| crystal | symmetry | theory | result |
|---|---|---|---|
| monoclinic Y₆Se₅ | C2/m | r2SCAN+rVV10 | interband ε2 at 3 eV 3.6; interband ε2 at 5 eV 4.4 |
| tetragonal CaCuZn₆ | P4/mmm | r2SCAN | mean net atomic charge of Ca from Bader analysis 1.40 e; mean net atomic charge of Cu from Bader analysis -0.41 e; mean net atomic charge of Zn from Bader analysis -0.16 e |
| monoclinic K₂Sn₂Se₅ | C2/c | r2SCAN+rVV10 | number of electrons in occupied 3p states per K atom 6.0; mean energy of the filled potassium 3p states measured from the valence band edge -13.20 eV; number of electrons in occupied 5s states per Sn atom 1.3; mean energy of the filled tin 5s states measured from the valence band edge -7.48 eV; number of electrons in occupied 5p states per Sn atom 2.1; number of electrons in occupied 4p states per Se atom 4.7 |
| monoclinic Cr₂Rh₃Ir₄ | C2/m | r2SCAN | PDOS(EF) of chromium 3d orbitals per eV per atom of Cr 0.84; PDOS(EF) of rhodium 4d orbitals per eV per atom of Rh 0.92; PDOS(EF) of iridium 5d orbitals per eV per atom of Ir 0.81 |